DFT results

When a (110)-oriented surface of KPbF2Br (Cmcm) (slab thickness = 10.8 Å) is calculated with DFT (PBEsol), the computed smallest direct gap is 3.936 eV.
We ran DFT (r2SCAN) on a Ge_{Mg}[0] center in MgRuCoGe (F-43m) (32-atom host supercell) and found that its density of states within about 0.4 eV of the Fermi level is 0.359 states/eV per atom.
We ran DSH on NaAgN2O4 (Fdd2) and found that its computed widest gap near the Fermi level is 5.833 eV and its computed gap between filled and empty levels is 5.833 eV.
When the (101) surface of VRu3Ge2 (P4/mmm) (5.7 Å film) is calculated with DFT (PBEsol), the density of states within about 0.2 eV of the Fermi level is 0.905 states/eV per atom and the largest spin moment on one atom is 0.000 μB.
When YHf5N6 (C2/m) is calculated with DFT (r2SCAN), the lattice constant a is 5.604 Å, the lattice constant b is 9.701 Å and the lattice constant c is 5.613 Å.
When a Ti_{Hf} center in Hf2CoNi (P4/mmm) (on 1 of 16 sublattice sites) is calculated with DFT (PBEsol), the density of states within about 0.4 eV of the Fermi level is 0.974 states/eV per atom.
We ran DFT (r2SCAN) on Ba2Sc2Au2Te5Se (Pm) (remark: doubtful: the gap is so narrow that the bands may be inverted) and found that its hole mass (harmonic mean over directions) is 0.339 m_e.
We ran PET-OMAD-S (machine-learned potential) on Pb substituting for Al (site 7 of 7) in Ti5Al11 (P4mm) (1 in 22) and found that its substitution energy is 1.6 eV.
When Sr2IrZn (R3m) is calculated with DFT (r2SCAN), the lattice constant a is 4.342 Å, the lattice constant c is 23.97 Å, the density is 5.511 g/cm³, the mean distance to the nearest neighbour is 2.850 Å and the shortest distance between two atoms is 2.507 Å.
We ran DFT (PBEsol) on a Se_{O} center in AlVO4 (F-43m) (on 1 of 16 sublattice sites) and found that its computed widest gap near the Fermi level is 2.182 eV and its computed gap between filled and empty levels is 2.182 eV.
We ran HISS on a Bi_{Cu} center (4-fold site) in dolerophanite (Cu2SO5) (dopant: Bi, 12.5%) and found that its computed gap between filled and empty levels is 2.202 eV, its net spin moment of the cell is 6 μB and its largest spin moment on one atom is 0.805 μB.
When LaAgGa2Al (I-4m2) is calculated with MACE-MPA-0 (machine-learned potential), the volume is 21 Å³/atom.
When a (101)-oriented surface of Sc5Ag4Zn (P4/mmm) (slab thickness = 6.6 Å) is calculated with DFT (r2SCAN) (remark: doubtful), the density of states within about 0.2 eV of the Fermi level is 0.785 states/eV per atom.
We ran DFT (r2SCAN) on a (11-20)-oriented surface of Cu3Sn (P6_3/mmc) (slab thickness = 13.7 Å) and found that its work function is 4.5 eV.
When a S_{Te} center in AgCuAl2Te4 (I-4) (on 1 of 16 sublattice sites) is calculated with PBE0+SOC, the computed widest gap near the Fermi level is 2.504 eV and the computed gap between filled and empty levels is 2.504 eV.
We ran hybrid DFT (HSE06) on the (100) surface of Ca2MgNi2 (Immm) (8.3 Å film) and found that its work function is 3.0 eV.